[PBE0-D3(BJ)/SMD//B3LYP-D4] reaction of Si(OSiH3)F2–OSiH3 (model compound for SiO2) with H3PO4 and the H3O⁺ ion that cleaves the Si–O linkage in water, with 3 extra water molecules treated explicitly, 1 mol L⁻¹ preassembled etchant, via an associative pathway (remark: this method missed its lab check): Gibbs energy ΔG of the post-reactive complex relative to the reactants at infinite separation (25 °C) = 46.2 kJ/mol
[LC-ωPBE-D3(BJ)/SMD//B3LYP-D4] breaking of the Si-N bond by F⁻(aq) in silicon nitride modeled as the cluster SiF3-N(SiH3)2, associative pathway, 2 additional explicit waters, etchant concentration 1 mol/L (remark: this method missed its lab check): Gibbs energy ΔG of the post-reactive complex relative to the reactants at infinite separation (25 °C) = -63.6 kJ/mol
[ωB97M-V/SMD//B3LYP-D4] aqueous oxidation of the Si-B bond of SiH2(OH)-BH3⁻ (a cluster model of boron-doped silicon) by H2SO5, 3 extra waters included explicitly, relative to the preassociated etchant at 1 M, multistep oxidation path (remark: this method missed its lab check): Gibbs energy ΔG of the post-reactive complex relative to the reactants at infinite separation (25 °C) = -495.1 kJ/mol
[r2SCAN-D4/SMD//B3LYP-D4] H3PO4-mediated Si-O bond rupture of Si(C(CH3)3)(OH)2-OSiH3 in aqueous solution, a cluster model of a low-dielectric-constant film or silane monolayer, associative pathway, 3 additional explicit waters, etchant concentration 1 mol/L (remark: this method missed its lab check): Gibbs energy ΔG of the post-reactive complex relative to the reactants at infinite separation (25 °C) = 18.6 kJ/mol
[ωB97M-V/SMD//B3LYP-D4] aqueous cleavage of the Si-Ge bond of SiH-Ge at a corner of a ten-atom cage cut from silicon and capped with H, as on a (111) face, with Si elsewhere (a cluster model of SiGe) by F⁻, associative pathway, 3 additional explicit waters, etchant concentration 1 mol/L (remark: this method missed its lab check): Gibbs energy ΔG of the post-reactive complex relative to the reactants at infinite separation (25 °C) = 8.2 kJ/mol
[LC-ωPBE-D3(BJ)/SMD//B3LYP-D4] hydrolytic cleavage of the silicon–oxygen bond of the SiGe model compound SiH(GeH3)2-OH by H3O⁺ in aqueous acid, associative pathway, 3 additional explicit waters, etchant concentration 1 mol/L (remark: this method missed its lab check; a structure keeps a stray imaginary mode; probably too high, as the hydronium must stay beside the bond): Gibbs energy ΔG of the post-reactive complex relative to the reactants at infinite separation (25 °C) = 27.8 kJ/mol
[LC-ωPBE-D3(BJ)/SMD//B3LYP-D4] the aqueous cleavage of the Si-O bond of SiF-O at a corner of the prism Si6O9, on the edge between its two triangles, whose other corners bear H (a cluster model of SiO2) by acid hydrolysis with H3O⁺, 3 further explicit waters, etchant at 1 mol/L, associative path (remark: this method missed its lab check; probably too high, as the hydronium must stay beside the bond): Gibbs energy ΔG of the post-reactive complex relative to the reactants at infinite separation (25 °C) = 43.2 kJ/mol
[ωB97M-V/SMD//B3LYP-D4] the aqueous cleavage of the Si-P bond of Si(OH)3-PH2 (a cluster model of phosphorus-doped silicon) by water, 3 further explicit waters, in pure water, associative path (remark: this method missed its lab check): Gibbs energy ΔG of the post-reactive complex relative to the reactants at infinite separation (25 °C) = -72.0 kJ/mol
[ωB97M-V/C-PCM//B3LYP-D4] H3PO4-mediated Si–N bond cleavage in the SiF3-N(SiH3)2 cluster model of SiN_x in water, associative pathway, 6 additional explicit waters, etchant concentration 1 mol/L (remark: this method missed its lab check): Gibbs energy ΔG of the post-reactive complex relative to the reactants at infinite separation (25 °C) = 14.4 kJ/mol
[r2SCAN-D4/SMD//B3LYP-D4] breaking of the Si-O bond in a cluster model of SiO2, Si(OH)3-OSi(OH)2F, on reaction with HF in the aqueous phase, associative pathway, 3 additional explicit waters, etchant concentration 1 mol/L (remark: this method missed its lab check): Gibbs energy ΔG of the post-reactive complex relative to the reactants at infinite separation (25 °C) = -2.4 kJ/mol
[PBE0-D3(BJ)/SMD//B3LYP-D4] F⁻-assisted Si–Ge bond oxidation by H2O2 in water for the Si(OH)3-GeH3 cluster model of SiGe, 3 extra waters included explicitly, relative to the preassociated etchant at 1 M, multistep oxidation path (remark: this method missed its lab check): Gibbs energy ΔG of the post-reactive complex relative to the reactants at infinite separation (25 °C) = -457.5 kJ/mol
[PBE0-D3(BJ)/SMD//B3LYP-D4] the aqueous cleavage of the B-O bond of BF2-OSi(OH)3 (a cluster model of borosilicate glass) by HF, 3 further explicit waters, etchant at 1 mol/L, associative path (remark: this method missed its lab check): Gibbs energy ΔG of the post-reactive complex relative to the reactants at infinite separation (25 °C) = -42.8 kJ/mol
[ωB97M-V/C-PCM//B3LYP-D4] Si–Si bond scission by OH⁻ in water for the silicon model cluster SiH(SiH3)2–SiH3, A-type (associative) path, +1 explicit H2O, 1 M etchant (remark: this method missed its lab check; with so few waters the separated reactants lie too high, so the etchant seems too reactive): Gibbs energy ΔG of the post-reactive complex relative to the reactants at infinite separation (25 °C) = -81.1 kJ/mol
[DLPNO-CCSD(T)/CBS//B3LYP-D4 plus ωB97M-V/SMD solvation] Si–H bond of SiH2(CH3)–H, a cluster model of hydrogen-rich SiC or SiCO, cleaved by OH⁻ in water, associative pathway, 3 additional explicit waters, etchant concentration 1 mol/L (remark: this method missed its lab check): Gibbs energy ΔG of the post-reactive complex relative to the reactants at infinite separation (25 °C) = -75.6 kJ/mol
[r2SCAN-D4/SMD//B3LYP-D4] bond-breaking attack by aqueous H2O2, whose O–O bond stays intact, on the Sn–O bond of the Sn-silicate model cluster Sn(OH)3–OSi(OH)3, 3 additional explicit H₂O, etchant at 1 mol L⁻¹, path starting with binding of the new group at the metal center (remark: this method missed its lab check; includes the metal's uptake of water; the metal may hold too few waters; forms with a further bridge, which can be much lower, were left out): Gibbs energy ΔG of the post-reactive complex relative to the reactants at infinite separation (25 °C) = -35.4 kJ/mol
[PBE0-D3(BJ)/SMD//B3LYP-D4] the aqueous cleavage of the Si-O bond of Si(OH)3-OSi(OH)3 (a cluster model of SiO2) by HF, 4 further explicit waters, etchant at 1 mol/L, associative path (remark: this method missed its lab check): Gibbs energy ΔG of the post-reactive complex relative to the reactants at infinite separation (25 °C) = -2.2 kJ/mol